Relaxed structures from a DFT study of Si3H8 adsorbed on Ru/Si-terminated CsCl-type RuSi(110) precovered with 12.3 F per nm²

They can include metastable forms and reference structures, such as a clean host or a free molecule. Learned potentials proposed many of the starting structures, and made any amorphous part.

A slab (F12H8Ru32Si35), relaxed in rev-vdW-DF2 with the first 32 atoms held:
87
Lattice="10.1525 0 0 -3.3842 9.5719 0 0 0 27.5" pbc="T T F"
Ru 0.846 1.196 6
Si 3.384 1.196 6
Ru 5.922 1.196 6
Si 8.46 1.196 6
Si 0 3.59 6
Ru 2.538 3.59 6
Si 5.076 3.59 6
Ru 7.614 3.59 6
Ru -0.846 5.982 6
Si 1.692 5.982 6
Ru 4.23 5.982 6
Si 6.768 5.982 6
Si -1.692 8.375 6
Ru 0.846 8.375 6
Si 3.384 8.375 6
Ru 5.922 8.375 6
Si 0 0 8.072
Ru 2.538 0 8.072
Si 5.076 0 8.072
Ru 7.614 0 8.072
Ru -0.846 2.393 8.072
Si 1.692 2.393 8.072
Ru 4.23 2.393 8.072
Si 6.768 2.393 8.072
Si -1.692 4.786 8.072
Ru 0.846 4.786 8.072
Si 3.384 4.786 8.072
Ru 5.922 4.786 8.072
Ru -2.538 7.179 8.072
Si 0 7.179 8.072
Ru 2.538 7.179 8.072
Si 5.076 7.179 8.072
Ru 0.795 1.175 10.006
Ru 7.66 3.523 10.045
Ru 2.57 3.609 10.031
Ru -0.852 5.947 10.003
Ru 0.85 8.401 10.026
Ru 5.9 1.244 10.079
Si 8.466 1.174 10.148
Si -1.634 8.342 10.139
Si 3.354 1.24 10.197
Si 0.031 3.591 10.152
Si 5.066 3.602 10.171
Si 6.806 5.925 10.178
Si 1.623 6.043 10.237
Ru 4.269 5.958 10.167
Ru 5.846 8.368 10.151
Si 3.309 8.438 10.302
Ru 2.442 0.063 11.999
Ru -2.484 7.159 11.998
Si 6.776 2.339 12.097
Ru 0.782 4.776 12.103
Si 0.013 0.042 12.213
Ru -0.679 2.362 12.223
Ru 6.088 4.61 12.164
Si 3.329 4.796 12.228
Ru 2.556 7.155 12.194
Ru 7.632 0.121 12.319
Ru 4.098 2.529 12.307
Si 5.113 7.185 12.255
Si -1.669 4.742 12.647
F 4.385 0.263 12.893
Si 1.696 2.39 13.095
F -0.939 7.283 13.641
Si 0.653 6.779 13.71
F -3.025 8.884 13.699
H 5.901 5.074 13.809
F 3.319 5.471 13.784
H 4.759 9.25 13.82
H -0.568 2.647 13.868
F 5.336 7.102 13.881
H 3.919 2.732 13.974
Si 2.361 8.979 13.985
F 1.507 3.667 14.155
F 1.894 1.261 14.291
Si 8.454 1.395 14.325
F -1.69 4.878 14.285
Si 5.364 3.615 14.394
F 0.868 8.273 14.722
F 5.512 0.745 14.904
F 0.737 5.9 15.041
F 3.248 8.178 15.104
H 9.434 0.726 15.228
H 4.47 4.301 15.376
Si 7.051 2.656 15.718
H 7.841 3.772 16.317
H 6.508 1.831 16.83

A slab (F12H8Ru32Si35), relaxed in rev-vdW-DF2 with the first 32 atoms held:
87
Lattice="10.1525 0 0 -3.3842 9.5719 0 0 0 27.5" pbc="T T F"
Ru 0.846 1.196 6
Si 3.384 1.196 6
Ru 5.922 1.196 6
Si 8.46 1.196 6
Si 0 3.59 6
Ru 2.538 3.59 6
Si 5.076 3.59 6
Ru 7.614 3.59 6
Ru -0.846 5.982 6
Si 1.692 5.982 6
Ru 4.23 5.982 6
Si 6.768 5.982 6
Si -1.692 8.375 6
Ru 0.846 8.375 6
Si 3.384 8.375 6
Ru 5.922 8.375 6
Si 0 0 8.072
Ru 2.538 0 8.072
Si 5.076 0 8.072
Ru 7.614 0 8.072
Ru -0.846 2.393 8.072
Si 1.692 2.393 8.072
Ru 4.23 2.393 8.072
Si 6.768 2.393 8.072
Si -1.692 4.786 8.072
Ru 0.846 4.786 8.072
Si 3.384 4.786 8.072
Ru 5.922 4.786 8.072
Ru -2.538 7.179 8.072
Si 0 7.179 8.072
Ru 2.538 7.179 8.072
Si 5.076 7.179 8.072
Ru 0.86 1.182 9.938
Ru 5.951 1.223 10.008
Ru 2.585 3.558 10.007
Ru 0.82 8.368 10.022
Ru 5.937 8.352 10.016
Ru -0.874 5.904 10.052
Ru 4.168 5.995 10.072
Si 3.44 8.38 10.134
Si 8.496 1.142 10.173
Si 3.381 1.182 10.176
Si 0.094 3.549 10.169
Si 5.049 3.597 10.219
Si 1.639 5.945 10.185
Si -1.671 8.39 10.167
Ru 7.537 3.621 10.271
Si 6.665 6.006 10.302
Ru 2.341 0.166 12.048
Ru -0.662 2.271 12.009
Ru 4.193 9.477 12.039
Ru 1.024 4.675 12.101
Ru -2.522 7.233 12.106
Ru 2.113 7.415 12.072
Si 6.853 2.231 12.231
Ru 4.356 2.252 12.226
Si -1.592 4.811 12.19
Ru 5.698 4.807 12.342
Si 3.384 5.276 12.552
Si 6.712 9.496 12.655
Si 1.859 2.486 12.762
Si 1.395 9.557 13.029
Si 5.884 6.821 13.6
F 4.663 7.959 13.686
F 7.446 2.215 13.796
H 6.349 4.488 13.825
F 8.543 4.528 13.804
H 4.349 2.021 13.905
F -0.902 7.051 13.891
Si 0.724 6.774 13.957
F 3.175 6.048 14.057
F 0.067 9.395 14.089
F 5.927 0.089 14.217
F 10.011 0.093 14.286
F 0.735 5.166 14.335
F 1.699 2.454 14.385
Si 4.928 3.547 14.381
H 3.679 4.095 14.973
F 6.14 6.642 15.172
F 1.141 7.365 15.377
H 7.565 3.743 16.124
H 7.546 0.159 16.344
Si 6.239 3.087 16.311
H 5.17 0.152 16.991
Si 6.468 0.876 17.077
H 5.466 3.878 17.323
H 6.855 1.02 18.514

A slab (F12H8Ru32Si35), relaxed in rev-vdW-DF2 with the first 32 atoms held:
87
Lattice="10.1525 0 0 -3.3842 9.5719 0 0 0 27.5" pbc="T T F"
Ru 0.846 1.196 6
Si 3.384 1.196 6
Ru 5.922 1.196 6
Si 8.46 1.196 6
Si 0 3.59 6
Ru 2.538 3.59 6
Si 5.076 3.59 6
Ru 7.614 3.59 6
Ru -0.846 5.982 6
Si 1.692 5.982 6
Ru 4.23 5.982 6
Si 6.768 5.982 6
Si -1.692 8.375 6
Ru 0.846 8.375 6
Si 3.384 8.375 6
Ru 5.922 8.375 6
Si 0 0 8.072
Ru 2.538 0 8.072
Si 5.076 0 8.072
Ru 7.614 0 8.072
Ru -0.846 2.393 8.072
Si 1.692 2.393 8.072
Ru 4.23 2.393 8.072
Si 6.768 2.393 8.072
Si -1.692 4.786 8.072
Ru 0.846 4.786 8.072
Si 3.384 4.786 8.072
Ru 5.922 4.786 8.072
Ru -2.538 7.179 8.072
Si 0 7.179 8.072
Ru 2.538 7.179 8.072
Si 5.076 7.179 8.072
Ru 7.615 3.554 9.947
Ru 5.894 1.164 10.023
Ru 2.508 3.592 10.013
Ru -0.816 6.021 10.023
Ru 0.792 1.213 10.091
Si 8.372 1.217 10.143
Si 3.395 1.274 10.133
Si -0.049 3.607 10.138
Ru 4.294 5.978 10.061
Si 6.834 5.975 10.146
Si -1.708 8.369 10.128
Ru 5.908 8.444 10.097
Si 5.09 3.636 10.181
Si 1.807 5.957 10.299
Ru 0.983 8.312 10.272
Si 3.438 8.307 10.348
Ru 2.53 0.055 11.94
Ru 4.213 2.544 12.035
Ru 7.615 7.128 11.995
Si 9.831 0.16 12.079
Ru 9.15 2.427 12.134
Ru 6.48 4.634 12.131
Ru 0.788 4.738 12.093
Si 4.978 0.231 12.204
Si -0.051 7.092 12.167
Ru 7.376 0.182 12.349
Si 1.538 2.478 12.464
Ru 2.774 7.003 12.454
Si 6.538 2.364 12.854
Si 4.933 6.145 13.178
F -2.57 9.347 13.306
F 5.916 7.507 13.418
F 4.123 0.128 13.671
Si 2.417 5.008 13.717
F 3.576 3.812 13.846
F -0.202 7.344 13.784
H 9.26 2.379 13.943
H 2.06 7.34 13.912
F -0.764 4.793 13.971
F 1.68 2.079 14.056
Si 7.746 5.025 14.16
Si 3.328 8.521 14.348
Si 8.512 0.989 14.442
F 5.871 2.33 14.36
F 4.922 5.721 14.765
H 9.702 0.229 14.898
F 7.737 6.474 14.859
H 2.311 9.141 15.239
F 2.004 5.143 15.253
H 4.329 7.957 15.294
F 7.501 4.08 15.435
Si 7.748 1.504 16.636
H 6.391 2.055 16.845
H 8.827 2.378 17.177
H 7.874 0.155 17.27

A slab (F12H8Ru32Si35), relaxed in rev-vdW-DF2 with the first 32 atoms held:
87
Lattice="10.1525 0 0 -3.3842 9.5719 0 0 0 27.5" pbc="T T F"
Ru 0.846 1.196 6
Si 3.384 1.196 6
Ru 5.922 1.196 6
Si 8.46 1.196 6
Si 0 3.59 6
Ru 2.538 3.59 6
Si 5.076 3.59 6
Ru 7.614 3.59 6
Ru -0.846 5.982 6
Si 1.692 5.982 6
Ru 4.23 5.982 6
Si 6.768 5.982 6
Si -1.692 8.375 6
Ru 0.846 8.375 6
Si 3.384 8.375 6
Ru 5.922 8.375 6
Si 0 0 8.072
Ru 2.538 0 8.072
Si 5.076 0 8.072
Ru 7.614 0 8.072
Ru -0.846 2.393 8.072
Si 1.692 2.393 8.072
Ru 4.23 2.393 8.072
Si 6.768 2.393 8.072
Si -1.692 4.786 8.072
Ru 0.846 4.786 8.072
Si 3.384 4.786 8.072
Ru 5.922 4.786 8.072
Ru -2.538 7.179 8.072
Si 0 7.179 8.072
Ru 2.538 7.179 8.072
Si 5.076 7.179 8.072
Ru 2.512 3.591 10.042
Ru 7.589 3.567 9.99
Ru -0.805 5.983 10.022
Ru 0.794 1.201 10.053
Si 8.458 1.215 10.117
Si -0.017 3.609 10.14
Ru 4.217 5.997 10.074
Si 6.801 5.959 10.136
Si -1.604 8.352 10.124
Ru 0.942 8.41 10.11
Ru 5.9 8.381 10.085
Si 3.34 1.293 10.229
Ru 5.867 1.27 10.233
Si 5.055 3.617 10.222
Si 3.441 8.296 10.151
Si 1.695 5.996 10.335
Ru 2.511 0.033 11.972
Ru -2.438 7.16 11.973
Ru 9.085 2.451 12.142
Ru 6.031 4.785 12.054
Si 1.927 9.316 12.061
Si 0.016 0.249 12.162
Ru 0.849 4.677 12.186
Ru 4.302 9.543 12.229
Si 6.655 2.419 12.27
Si 5.271 7.265 12.345
Ru 3.499 3.235 12.378
Ru 2.764 7.053 12.435
Si -1.608 4.839 12.654
H 0.348 3.049 12.971
F 4.34 0.139 13.335
F -0.536 7.549 13.53
F 0.927 0.131 13.579
F 5.686 2.282 13.627
Si 3.654 5.141 13.689
Si 0.66 6.399 13.68
F 6.187 7.386 13.787
H 2.203 7.491 13.959
F 5.261 5.097 14.202
Si 8.513 1.426 14.284
F 8.32 5.043 14.275
Si 3.608 8.73 14.394
Si 2.843 2.513 14.648
H 9.541 0.647 15.038
F 2.743 0.954 15.012
F 1.426 3.073 15.16
F 3.043 5.361 15.169
H 2.453 9.284 15.152
F 0.614 6.28 15.268
H 4.433 7.937 15.34
F 3.958 2.967 15.711
H 6.554 3.631 15.787
Si 7.471 2.516 16.108
H 8.686 2.988 16.839
H 6.791 1.462 16.92

A slab (F12H8Ru32Si35), relaxed in rev-vdW-DF2 with the first 32 atoms held:
87
Lattice="10.1525 0 0 -3.3842 9.5719 0 0 0 27.5" pbc="T T F"
Ru 0.846 1.196 6
Si 3.384 1.196 6
Ru 5.922 1.196 6
Si 8.46 1.196 6
Si 0 3.59 6
Ru 2.538 3.59 6
Si 5.076 3.59 6
Ru 7.614 3.59 6
Ru -0.846 5.982 6
Si 1.692 5.982 6
Ru 4.23 5.982 6
Si 6.768 5.982 6
Si -1.692 8.375 6
Ru 0.846 8.375 6
Si 3.384 8.375 6
Ru 5.922 8.375 6
Si 0 0 8.072
Ru 2.538 0 8.072
Si 5.076 0 8.072
Ru 7.614 0 8.072
Ru -0.846 2.393 8.072
Si 1.692 2.393 8.072
Ru 4.23 2.393 8.072
Si 6.768 2.393 8.072
Si -1.692 4.786 8.072
Ru 0.846 4.786 8.072
Si 3.384 4.786 8.072
Ru 5.922 4.786 8.072
Ru -2.538 7.179 8.072
Si 0 7.179 8.072
Ru 2.538 7.179 8.072
Si 5.076 7.179 8.072
Ru 0.859 1.181 9.938
Ru 5.951 1.223 10.008
Ru 2.584 3.557 10.008
Ru 0.82 8.368 10.023
Ru 5.937 8.351 10.016
Ru -0.873 5.904 10.052
Ru 4.167 5.995 10.072
Si 3.44 8.38 10.134
Si 8.495 1.142 10.173
Si 3.38 1.181 10.176
Si 0.094 3.548 10.169
Si 5.049 3.596 10.219
Si 1.639 5.943 10.184
Si -1.671 8.389 10.167
Ru 7.536 3.621 10.271
Si 6.664 6.005 10.302
Ru 2.34 0.166 12.047
Ru -0.662 2.271 12.009
Ru 4.194 9.477 12.04
Ru 1.023 4.675 12.102
Ru -2.523 7.231 12.106
Ru 2.111 7.414 12.072
Ru 4.356 2.249 12.225
Si 6.853 2.231 12.232
Si -1.591 4.81 12.189
Ru 5.697 4.805 12.343
Si 3.383 5.276 12.554
Si 6.713 9.495 12.654
Si 1.862 2.489 12.761
Si 1.394 9.556 13.032
Si 5.885 6.821 13.6
F 4.663 7.959 13.687
F 7.446 2.211 13.797
H 6.355 4.485 13.821
F 8.543 4.527 13.803
H 4.352 2.022 13.905
F -0.903 7.049 13.89
Si 0.723 6.773 13.957
F 3.175 6.048 14.057
F 0.064 9.393 14.088
F 5.923 0.085 14.222
F 10.01 0.094 14.285
F 0.734 5.165 14.337
F 1.698 2.453 14.384
Si 4.927 3.55 14.38
H 3.674 4.09 14.971
F 6.141 6.639 15.172
F 1.139 7.366 15.376
H 7.573 3.725 16.12
Si 6.237 3.092 16.311
H 7.507 0.149 16.377
H 5.123 0.172 16.992
Si 6.428 0.881 17.093
H 5.474 3.901 17.316
H 6.798 1.026 18.534

A slab (F12H8Ru32Si35), relaxed in rev-vdW-DF2 with the first 32 atoms held:
87
Lattice="10.1525 0 0 -3.3842 9.5719 0 0 0 27.5" pbc="T T F"
Ru 0.846 1.196 6
Si 3.384 1.196 6
Ru 5.922 1.196 6
Si 8.46 1.196 6
Si 0 3.59 6
Ru 2.538 3.59 6
Si 5.076 3.59 6
Ru 7.614 3.59 6
Ru -0.846 5.982 6
Si 1.692 5.982 6
Ru 4.23 5.982 6
Si 6.768 5.982 6
Si -1.692 8.375 6
Ru 0.846 8.375 6
Si 3.384 8.375 6
Ru 5.922 8.375 6
Si 0 0 8.072
Ru 2.538 0 8.072
Si 5.076 0 8.072
Ru 7.614 0 8.072
Ru -0.846 2.393 8.072
Si 1.692 2.393 8.072
Ru 4.23 2.393 8.072
Si 6.768 2.393 8.072
Si -1.692 4.786 8.072
Ru 0.846 4.786 8.072
Si 3.384 4.786 8.072
Ru 5.922 4.786 8.072
Ru -2.538 7.179 8.072
Si 0 7.179 8.072
Ru 2.538 7.179 8.072
Si 5.076 7.179 8.072
Ru 0.829 1.203 9.989
Ru 2.531 3.579 9.962
Ru 7.662 3.635 10.039
Ru 4.237 5.974 10.009
Ru 0.839 8.362 10.047
Ru 5.971 8.36 10.029
Ru 5.894 1.258 10.143
Si 5.041 3.59 10.142
Ru -0.853 6.012 10.077
Si 3.372 8.329 10.136
Si 3.34 1.158 10.236
Si 8.44 1.174 10.167
Si 0.021 3.538 10.19
Si 1.705 5.919 10.162
Si -1.726 8.375 10.19
Si 6.732 5.997 10.266
Ru 9.27 2.29 12.046
Ru 2.573 7.113 11.998
Ru 4.297 9.383 11.976
Ru 2.303 0.072 12.105
Ru 0.871 4.745 12.113
Ru 5.865 4.712 12.1
Ru 3.869 2.561 12.208
Si 0.105 7.323 12.194
Ru -2.406 7.085 12.296
Si 8.482 4.665 12.38
Si 5.922 1.537 12.653
Si 1.439 2.35 12.675
Si 3.441 4.876 12.716
Si 6.718 9.378 12.669
F 4.388 7.617 13.411
F 7.047 2.416 13.47
Si 5.731 6.548 13.484
F 6.045 0.165 13.6
F 0.755 7.733 13.703
H 0.781 5.058 13.938
F 8.414 4.388 14.022
H -1.876 7.157 14.08
F 0.906 2.321 14.239
F 3.375 5.235 14.326
F 6.424 9.422 14.293
F 3.115 0.512 14.632
Si 3.829 1.993 14.552
F 5.731 6.487 15.083
F 5.18 1.807 15.407
Si 0.571 5.491 15.434
F 2.996 2.892 15.584
Si -1.407 6.74 15.585
H 1.761 6.27 15.853
H 7.697 5.816 16.081
H 0.448 4.2 16.161
H 1.112 0.128 16.599
Si -1.321 8.63 16.994
H 0.077 9.125 17.121
H -1.739 8.03 18.301

A slab (F12H8Ru32Si35), relaxed in rev-vdW-DF2 with the first 32 atoms held:
87
Lattice="10.1525 0 0 -3.3842 9.5719 0 0 0 27.5" pbc="T T F"
Ru 0.846 1.196 6
Si 3.384 1.196 6
Ru 5.922 1.196 6
Si 8.46 1.196 6
Si 0 3.59 6
Ru 2.538 3.59 6
Si 5.076 3.59 6
Ru 7.614 3.59 6
Ru -0.846 5.982 6
Si 1.692 5.982 6
Ru 4.23 5.982 6
Si 6.768 5.982 6
Si -1.692 8.375 6
Ru 0.846 8.375 6
Si 3.384 8.375 6
Ru 5.922 8.375 6
Si 0 0 8.072
Ru 2.538 0 8.072
Si 5.076 0 8.072
Ru 7.614 0 8.072
Ru -0.846 2.393 8.072
Si 1.692 2.393 8.072
Ru 4.23 2.393 8.072
Si 6.768 2.393 8.072
Si -1.692 4.786 8.072
Ru 0.846 4.786 8.072
Si 3.384 4.786 8.072
Ru 5.922 4.786 8.072
Ru -2.538 7.179 8.072
Si 0 7.179 8.072
Ru 2.538 7.179 8.072
Si 5.076 7.179 8.072
Ru 0.872 1.215 10.04
Ru 5.946 1.249 10.025
Si 8.538 1.201 10.033
Ru 2.559 3.67 10.047
Ru 0.844 8.385 9.996
Ru 5.91 8.414 10.046
Si 3.413 1.216 10.124
Si 5.031 3.568 10.143
Ru -0.848 5.911 10.088
Si 6.794 6.024 10.104
Si 1.644 6.085 10.11
Si 0.127 3.544 10.248
Si -1.669 8.371 10.15
Ru 7.75 3.496 10.279
Si 3.332 8.528 10.317
Ru 4.046 6.193 10.361
Ru 5.897 4.834 11.879
Ru 4.158 2.28 12.037
Ru 7.59 7.192 11.974
Ru -0.704 9.541 11.983
Ru 7.88 0.315 12.115
Si -1.283 4.48 12.144
Si 6.532 2.408 12.223
Si 3.408 4.564 12.194
Ru 1.007 5.113 12.248
Si -3.198 9.521 12.283
Si 4.81 7.496 12.356
Ru 2.242 7.779 12.524
Ru 0.004 2.319 12.688
Si -0.144 7.27 12.655
F 7.805 5.191 13.268
F 4.341 4.763 13.598
F 7.098 8.611 13.724
H 7.482 0.571 13.753
F 6.675 3.01 13.756
H 3.125 7.314 13.819
F 5.231 7.031 13.87
F 2.391 0.337 14.176
F 4.998 1.122 14.152
F -0.822 7.173 14.153
Si 1.622 1.785 14.323
F 2.971 2.705 14.278
Si 0.176 4.072 14.338
Si 1.907 6.024 14.328
Si 8.811 1.327 14.419
Si 1.935 9.121 14.463
H -1.011 4.554 15.085
H 3.053 5.515 15.112
H 9.349 0.234 15.254
H 8.083 2.226 15.348
H 1.206 3.96 15.429
H 0.964 6.496 15.368
F 0.804 8.792 15.544
F 3.209 9.164 15.456
F 1.29 1.653 15.889

A slab (F12H8Ru32Si35), relaxed in rev-vdW-DF2 with the first 32 atoms held:
87
Lattice="10.1525 0 0 -3.3842 9.5719 0 0 0 30" pbc="T T F"
Ru 0.846 1.196 6
Si 3.384 1.196 6
Ru 5.922 1.196 6
Si 8.46 1.196 6
Si 0 3.59 6
Ru 2.538 3.59 6
Si 5.076 3.59 6
Ru 7.614 3.59 6
Ru -0.846 5.982 6
Si 1.692 5.982 6
Ru 4.23 5.982 6
Si 6.768 5.982 6
Si -1.692 8.375 6
Ru 0.846 8.375 6
Si 3.384 8.375 6
Ru 5.922 8.375 6
Si 0 0 8.072
Ru 2.538 0 8.072
Si 5.076 0 8.072
Ru 7.614 0 8.072
Ru -0.846 2.393 8.072
Si 1.692 2.393 8.072
Ru 4.23 2.393 8.072
Si 6.768 2.393 8.072
Si -1.692 4.786 8.072
Ru 0.846 4.786 8.072
Si 3.384 4.786 8.072
Ru 5.922 4.786 8.072
Ru -2.538 7.179 8.072
Si 0 7.179 8.072
Ru 2.538 7.179 8.072
Si 5.076 7.179 8.072
Ru 2.547 3.575 9.948
Ru 0.875 1.194 9.95
Ru 4.232 5.989 9.956
Ru 5.922 8.381 9.98
Ru 5.94 1.266 10.116
Si 0.023 3.578 10.137
Si 1.759 5.932 10.143
Ru 0.802 8.358 10.116
Si 8.568 1.126 10.18
Si 5.052 3.592 10.176
Si 6.663 6.076 10.199
Si -1.671 8.43 10.175
Si 3.42 8.381 10.182
Si 3.434 1.2 10.299
Ru 7.56 3.658 10.29
Ru -0.873 6.003 10.289
Ru -0.573 2.26 12.035
Ru 1.158 4.566 12.025
Si 7.146 2.076 12.145
Ru 3.68 2.878 12.145
Ru 2.75 7.1 12.102
Ru 7.397 7.403 12.132
Ru 4.421 9.396 12.109
Ru 2.097 0.38 12.151
Ru 5.599 5.03 12.166
Si 8.08 5.042 12.184
Si 0.446 6.908 12.193
Si 10.056 0.012 13.027
Si 3.351 5.021 13.182
F 6.321 2.627 13.447
F -0.507 7.339 13.478
F -1.457 4.573 13.611
F 4.477 0.002 13.725
Si 1.999 2.202 13.678
Si 5.994 6.611 13.92
Si 2.29 8.487 13.964
F 0.69 3.039 14.234
F 3.525 9.556 14.267
F 9.986 0.136 14.649
F 3.221 4.939 14.793
F 4.864 7.373 14.764
F 2.659 1.81 15.084
F 6.925 6.073 15.112
F 1.972 7.877 15.399
H 8.404 2.305 15.794
H 6.257 3.379 16.146
Si 7.456 2.81 16.837
H -0.83 5.332 17.265
H 7.012 1.648 17.664
Si 8.521 4.436 18.157
H 7.487 5.269 18.846
H 0.76 2.553 19.088
Si -0.246 3.428 19.761
H 0.473 4.454 20.571
H 9.077 2.586 20.673

A slab (F12H8Ru32Si35), relaxed in rev-vdW-DF2 with the first 32 atoms held:
87
Lattice="10.1525 0 0 -3.3842 9.5719 0 0 0 30" pbc="T T F"
Ru 0.846 1.196 6
Si 3.384 1.196 6
Ru 5.922 1.196 6
Si 8.46 1.196 6
Si 0 3.59 6
Ru 2.538 3.59 6
Si 5.076 3.59 6
Ru 7.614 3.59 6
Ru -0.846 5.982 6
Si 1.692 5.982 6
Ru 4.23 5.982 6
Si 6.768 5.982 6
Si -1.692 8.375 6
Ru 0.846 8.375 6
Si 3.384 8.375 6
Ru 5.922 8.375 6
Si 0 0 8.072
Ru 2.538 0 8.072
Si 5.076 0 8.072
Ru 7.614 0 8.072
Ru -0.846 2.393 8.072
Si 1.692 2.393 8.072
Ru 4.23 2.393 8.072
Si 6.768 2.393 8.072
Si -1.692 4.786 8.072
Ru 0.846 4.786 8.072
Si 3.384 4.786 8.072
Ru 5.922 4.786 8.072
Ru -2.538 7.179 8.072
Si 0 7.179 8.072
Ru 2.538 7.179 8.072
Si 5.076 7.179 8.072
Ru 0.863 1.181 9.936
Ru 5.977 1.275 10.049
Ru 2.532 3.616 9.96
Ru 4.212 6.005 10.03
Ru 5.932 8.384 10.025
Si 5.038 3.62 10.124
Ru -0.836 5.957 10.052
Ru 0.855 8.446 10.096
Si 8.508 1.132 10.165
Si 3.384 1.243 10.19
Si 0.051 3.524 10.173
Ru 7.689 3.609 10.188
Si 3.382 8.323 10.159
Si -1.68 8.366 10.153
Si 1.658 5.975 10.255
Si 6.707 6.043 10.255
Ru 2.279 0.182 12.034
Ru 4.11 2.55 12.036
Ru -0.684 2.199 12.067
Si 6.91 2.251 12.122
Ru 0.983 4.568 12.115
Ru 5.878 4.783 12.088
Ru -2.522 7.256 12.123
Ru 4.136 9.46 12.054
Si -1.597 4.829 12.202
Ru 2.395 7.105 12.196
Si 3.52 4.87 12.732
Si 6.579 9.419 12.707
Si 1.772 2.403 12.827
Si 1.122 9.055 12.763
Si 5.799 6.678 13.503
F 5.665 0.331 13.62
F 4.399 7.663 13.614
F 6.52 2.719 13.661
F 8.449 4.406 13.787
F -0.698 6.861 13.928
Si 0.919 6.549 14.015
F 0.004 9.22 14.018
F 6.426 9.514 14.338
F 1.701 2.332 14.444
F 3.525 4.869 14.377
F 0.798 4.951 14.398
F 6.059 6.481 15.062
F 1.381 7.176 15.406
H 4.465 1.338 16.854
Si 4.153 2.03 18.144
H 4.806 3.374 18.131
H 2.674 2.217 18.237
H 6.409 0.591 19.853
H 0.91 8.994 19.946
Si 4.929 0.777 19.972
Si 4.44 1.824 22.014
H 5.093 3.165 22.072
H 2.965 2.007 22.155
H 4.932 1.002 23.159

A slab (F12Ru32Si32), relaxed in rev-vdW-DF2 with the first 32 atoms held:
76
Lattice="10.1525 0 0 -3.3842 9.5719 0 0 0 27.5" pbc="T T F"
Ru 0.846 1.196 6
Si 3.384 1.196 6
Ru 5.922 1.196 6
Si 8.46 1.196 6
Si 0 3.59 6
Ru 2.538 3.59 6
Si 5.076 3.59 6
Ru 7.614 3.59 6
Ru -0.846 5.982 6
Si 1.692 5.982 6
Ru 4.23 5.982 6
Si 6.768 5.982 6
Si -1.692 8.375 6
Ru 0.846 8.375 6
Si 3.384 8.375 6
Ru 5.922 8.375 6
Si 0 0 8.072
Ru 2.538 0 8.072
Si 5.076 0 8.072
Ru 7.614 0 8.072
Ru -0.846 2.393 8.072
Si 1.692 2.393 8.072
Ru 4.23 2.393 8.072
Si 6.768 2.393 8.072
Si -1.692 4.786 8.072
Ru 0.846 4.786 8.072
Si 3.384 4.786 8.072
Ru 5.922 4.786 8.072
Ru -2.538 7.179 8.072
Si 0 7.179 8.072
Ru 2.538 7.179 8.072
Si 5.076 7.179 8.072
Ru 0.862 1.182 9.934
Ru 2.533 3.616 9.959
Ru -0.834 5.96 10.05
Ru 4.213 6.005 10.027
Ru 5.934 8.382 10.025
Ru 5.977 1.277 10.051
Si 5.036 3.622 10.12
Ru 0.854 8.451 10.098
Si 8.51 1.131 10.165
Si 3.381 1.244 10.188
Si 0.053 3.525 10.173
Ru 7.698 3.604 10.196
Si 3.383 8.325 10.157
Si -1.675 8.366 10.157
Si 1.662 5.976 10.251
Si 6.706 6.041 10.253
Ru 2.271 0.195 12.034
Ru 4.105 2.559 12.03
Ru -0.664 2.186 12.069
Si 6.94 2.235 12.119
Ru 0.988 4.572 12.111
Ru 5.875 4.779 12.083
Ru -2.527 7.251 12.122
Ru 4.144 9.456 12.052
Si -1.599 4.837 12.197
Ru 2.396 7.113 12.189
Si 3.52 4.884 12.734
Si 6.587 9.412 12.726
Si 1.781 2.413 12.837
Si 1.119 9.059 12.753
Si 5.793 6.678 13.5
F 5.65 0.347 13.61
F 6.509 2.736 13.638
F 4.393 7.662 13.609
F 8.458 4.396 13.777
F -0.699 6.861 13.918
Si 0.92 6.553 14.008
F -0.002 9.22 14.006
F 3.522 4.889 14.378
F 0.803 4.955 14.396
F 6.424 9.495 14.354
F 1.72 2.35 14.453
F 6.047 6.468 15.058
F 1.385 7.187 15.393
